Ba2GaGeN in P21/m, N vacancy, in the growth that favours it most / r²SCAN+rVV10 with HSE06 band edges (remark: further charges may be stable) / formation energy at the VBM for charge state +2: 0.41 eV / formation energy at the VBM for charge state +1: -0.03 eV / formation energy at the VBM for charge state 0: 0.34 eV
In3PO4 in P63, Mg on In's site / DD-RSH-CAM / (+/0) thermodynamic transition level above the valence band edge: 0.76 eV / donor ionization energy (+/0): 0.54 eV / acceptor ionization energy (0/−): 0.85 eV / (0/−) thermodynamic transition level below the conduction band edge: 0.45 eV
TaAgO3 in R-3c, Ta-on-Ag antisite, host decomposition products as atomic reservoirs / r²SCAN with HSE06 band edges (remark: further charges may be stable) / formation energy at the VBM for charge state +3: -0.79 eV / formation energy at the VBM for charge state +2: 2.58 eV
Th3SnN3 in C2/m / r²SCAN / E_f: -1.63 eV atom⁻¹
Al2Y3 in P42/mnm / r²SCAN / shortest Al–Al distance: 2.76 Å / Y–Al nearest-neighbor distance: 3.07 Å
YAg2ScO4 in P-3m1, electrons / HSE06+SOC / thermopower at 900 K for a doping level of 1e+21 cm⁻³: -98 μV K⁻¹
MoSe2 on Bi2Te3 / HSE06 with a spin-orbit shift / computed bandgap of Bi2Te3: 0.439 eV / computed bandgap of MoSe2: 1.795 eV
PtSr2Ba in Cc / r²SCAN / zz component of the Pt electric-field-gradient tensor in its principal axis system: -4.52 ×10²¹ V/m² / EFG asymmetry parameter η at the Pt site: 0.86
amorphous Ge26As19Sn5Te50 / r²SCAN with HSE06's shift (remark: a learned potential made the glass; this method failed a lab check: Tauc gap, between like materials) / computed band gap energy by the Tauc method: 0.547 eV
CaWO4 in I41/a, Cl on O's site, in the growth that favours it most / r²SCAN with HSE06 band edges (remark: further charges may be stable) / formation energy at the VBM for charge state +1: -1.51 eV / formation energy at the VBM for charge state 0: 2.37 eV
AuPd2SrGe in P4/nmm / r²SCAN / EFG asymmetry parameter η at the Pd site: 0.58
NbO2 in P21/c / r²SCAN / E_f: -2.75 eV atom⁻¹; vs experiment: NbO2 (I41/a): formation enthalpy = -796.2 kJ/mol, or -2.751 eV/atom (298 K)
Tc2BaCs3O8 in P-3m1 / r²SCAN / quadratic spin-wave dispersion coefficient: 61 meV Å² / micromagnetic exchange constant: 0.24 pJ/m
HgAg2HF6 in Pc / r²SCAN / magnetic moment per atom: 0.10 μB/atom
RhSbS3 in Pnma, S vacancy, Wyck. 4c, x/a = 0.17, y/b = 0.25, z/c = 0.49 / DD-RSH-CAM / (2+/0) thermodynamic transition level above the valence band edge: 0.38 eV / (2+/0) thermodynamic transition level below the conduction band edge: 0.79 eV / (0/2−) thermodynamic transition level above the valence band edge: 0.66 eV / (0/2−) thermodynamic transition level below the conduction band edge: 0.52 eV
Sn3Ir2Zr3 in P-62m / r²SCAN / magnitude of e²qQ/h at the Ir site: 332 MHz / highest nuclear quadrupole resonance frequency of iridium: 166 MHz
Pt6PdFe2 in C2/m / r²SCAN+SOC / μ_orb of Fe (spins ∥ [1 0 −3]): 0.080 μB / μ_orb of Pd (spins ∥ [1 0 −3]): 0.001 μB / Fe orbital magnetic moment (spin quantization axis along b): 0.077 μB / Pd orbital magnetic moment (spin quantization axis along b): -0.006 μB
HgCu2Ba4Tl2O10 in I4/mmm / r²SCAN+U / zz component of the Hg electric-field-gradient tensor in its principal axis system: -79.0 ×10²¹ V/m² / EFG asymmetry parameter η at the Hg site: 0.00 / magnitude of e²qQ/h at the Hg site: 739 MHz / highest nuclear quadrupole resonance frequency of mercury: 369 MHz
PtCo2Zr5 in I4/mcm / r²SCAN / zz component of the Pt electric-field-gradient tensor in its principal axis system: -0.90 ×10²¹ V/m² / EFG asymmetry parameter η at the Pt site: 0.00
NbP(001) (I41md)/Ba3W2O9(11-20) (R-3c) stack / r²SCAN+rVV10 (remark: this method failed a lab check: work of separation) / separation work: 0.39 J m-2
BaZn2O3 in Immm, interstitial H, in the growth that favours it most / r²SCAN with HSE06 band edges / defect formation energy at mid-gap: 0.63 eV
In3AuLa3Ge2 in P-62m / r²SCAN / magnitude of e²qQ/h at the Au site: 66.0 MHz / highest nuclear quadrupole resonance frequency of gold: 33.0 MHz
AuScGe in P-6m2 / r²SCAN / zz component of the Au electric-field-gradient tensor in its principal axis system: 0.42 ×10²¹ V/m² / EFG asymmetry parameter η at the Au site: 0.00 / magnitude of e²qQ/h at the Au site: 5.61 MHz / highest nuclear quadrupole resonance frequency of gold: 2.81 MHz
Pd2Si(10-10) (P-62m) on a GaAs(110) (F-43m) substrate / r²SCAN+rVV10 with HSE06 band edges (remark: this method failed a lab check: a barrier's change between two metals on one substrate) / Φ_Bn: 0.84 eV / Φ_Bp: 0.46 eV
amorphous In2O3, interstitial Ni / HSE06 (remark: this method failed its lab check; a learned potential made the glass; the carrier often lies away from the defect) / site-to-site spread (1σ) of the (+4/+3) transition level above the valence band maximum: 0.66 eV / site-to-site spread (1σ) of the (+4/+2) transition level above the valence band maximum: 0.29 eV
MnLi2OF3 in P41 / r²SCAN+SOC / orbital contribution to the Mn magnetic moment with spins oriented along the c axis: -0.004 μB
Au2Er in I4/mmm / r²SCAN0 / E_f: -0.96 eV atom⁻¹
IrI3 in C2/m / r²SCAN+rVV10 / zz component of the Ir electric-field-gradient tensor in its principal axis system: 4.04 ×10²¹ V/m² / EFG asymmetry parameter η at the Ir site: 0.05 / magnitude of e²qQ/h at the Ir site: 79.6 MHz / highest nuclear quadrupole resonance frequency of iridium: 39.8 MHz
Pt8CaBaB2 in P6/mmm / r²SCAN / zz component of the B electric-field-gradient tensor in its principal axis system: -0.31 ×10²¹ V/m² / magnitude of e²qQ/h at the B site: 0.307 MHz / highest nuclear quadrupole resonance frequency of boron: 0.153 MHz
AgBa2SbO6 in I4/m, holes / HSE06+SOC / thermopower at 900 K for a doping level of 1e+18 cm⁻³: 878 μV K⁻¹ / thermopower at 900 K for a doping level of 1e+19 cm⁻³: 680 μV K⁻¹ / thermopower at 900 K for a doping level of 1e+20 cm⁻³: 482 μV K⁻¹ / thermopower at 900 K for a doping level of 1e+21 cm⁻³: 286 μV K⁻¹
MnB2F8 in C2/m / r²SCAN+SOC / magnetocrystalline anisotropy constant: 0.016 MJ/m³ / E_MAE: 0.012 meV per magnetic atom
SrIr2Zn5 in Immm, 193Ir Mössbauer spectrum / r²SCAN / quadrupole splitting ΔE_Q of Ir: 0.99 mm/s / zz component of the Ir electric-field-gradient tensor in its principal axis system: 6.15 ×10²¹ V/m² / EFG asymmetry parameter η at the Ir site: 0.51